Simulation summary

HSE06+D3 predicts that orthorhombic HRhS$_2$ [Pmn2$_1$] (+0.8% isotropic strain within the (010) plane) has a volume per atom of 15.9 Å³ per atom.

DFT (PBEsol) gives tetragonal Y$_2$CoNi$_4$Si$_3$ [P-4m2] a volume per atom of 14.4 Å³ per atom.

r²SCAN+rVV10 gives orthorhombic V$_5$Rh$_6$Ni [Immm] (uniaxial [100] strain of -1%) an electronic DOS in a window of about ±0.4 eV centered on the Fermi energy of 0.919 states/eV per atom.

Experimentally, CdS (phase not stated) has a band gap of 2.43 eV (298 K, direct, bulk value). r2SCAN meta-GGA gives CdS [P3m1] a calculated E$_g$ of 1.58 eV.

DFT-LDA predicts that orthorhombic Cu$_4$CdHgBr$_8$ [Amm2] has a calculated E$_g$ of 0.33 eV.

r2SCAN meta-GGA gives orthorhombic Pt$_5$NiGe$_3$ [Amm2] (under 6 GPa pressure) an electronic DOS in a window of about ±0.2 eV centered on the Fermi energy of 0.251 states/eV per atom.

HSE06 hybrid DFT gives Ga2TeSe [Ima2] (-1.5% biaxial strain in the (001) plane) a unit cell dimension a of 6.369 angstrom, a b lattice parameter of 7.875 angstrom, a unit-cell parameter c of 8.248 angstrom, a mass per unit volume of 5.556 g/cm3, a mean NN distance of 2.667 angstrom and a shortest Se–neighbor distance in the first coordination shell of 2.423 angstrom.

DFT (PBEsol) gives trigonal Ta$_2$W$_9$Mo [P-3m1] (-0.8% isotropic strain within the (11-20) plane) a volume per atom of 15.8 Å³ per atom.

r2SCAN meta-GGA gives cubic AgTlVF$_6$ [F-43m] (-1.5% isotropic strain within the (111) plane) (remark: doubtful: the run may have ended in a false, metastable or unconverged electronic or spin state) an electronic DOS in a window of about ±0.2 eV centered on the Fermi energy of 0.917 states/eV per atom and an E$_{strain}$ of 0.690 meV atom⁻¹.

rev-vdW-DF2 gives trigonal Sn$_3$S$_5$Se [P3m1] a calculated E$_g$ of 0.00 eV.

TM predicts that tetragonal La$_2$CuIrAs$_2$O$_2$ [P-4m2] ((001) biaxial strain, ε$_∥$ = -4.5%, ε$_⊥$ = 0) has an electronic DOS in a window of about ±0.2 eV centered on the Fermi energy of 0.468 states/eV per atom.

r2SCAN meta-GGA predicts that Au7Cu2In2 [Immm] (-1.5% biaxial strain in the (001) plane) has a volume per atom of 17.7 Å³ per atom.

PET-OMat-S (machine-learned potential) gives perovskite RbCaH$_3$ ((001) biaxial strain, ε$_∥$ = +2.4%, ε$_⊥$ = 0) an E$_{strain}$ of 3.907 meV atom⁻¹ and an average in-plane stress (tensile positive) of 1.289 GPa.

DFT (PBEsol) gives hexagonal TiPt$_3$SiGe [P-6m2] a formation energy per atom of -0.44 eV/atom.

r²SCAN50 gives tetragonal Li$_2$MnGeSe$_4$ [I-42m] (++− spin pattern) a net magnetic moment μ of 0.21 μB/atom.

N12 predicts that CrNi3S6 [R-3] (on the lattice of CrMn3S6) has an electronic DOS in a window of about ±0.2 eV centered on the Fermi energy of 0.734 states/eV per atom, a spin polarization near the Fermi level of 7.07 % and a largest atomic spin magnetic moment of 1.814 Bohr magnetons.